Calculated properties

formula; symmetry; case; theory; remark; E_surf [J m-2]
lithium calcium arsenide LiCaAs; No. 62; (102)-oriented surface; r2SCAN; -; 0.84
(0001) NaBaAsO4 surface; No. 156; -; r2SCAN; -; 0.58
(0001) LiBiPo2 surface; No. 166; -; r2SCAN+rVV10; -; 0.32
(10-10) ordered Hf0.125Ti0.875 surface; No. 187; -; r2SCAN; -; 2.15
antimony (Sb); No. 64; (010)-oriented surface; r2SCAN+D4; -; 0.21
Co3Si5; R-3m; (10-11) surface, no spin; r2SCAN; -; 1.74
Cs3BI6; P3; (01-12) surface; r2SCAN; -; 0.04
B2 MgAu; Pm-3m; (110) surface; r2SCAN; -; 0.92
ZrTiMn2; Fm-3m; (331) surface; r2SCAN; perhaps lowered by a distortion; 1.53
cobalt hafnium germanide Co2HfGe; No. 225; (111)-oriented surface; r2SCAN; -; 2.38
Na2Ti3Cl8; R-3m; (10-14) surface; r2SCAN; may be polar; 0.35
barium niobium oxide Ba3Nb16O23; No. 65; (010)-oriented surface; r2SCAN; -; 0.83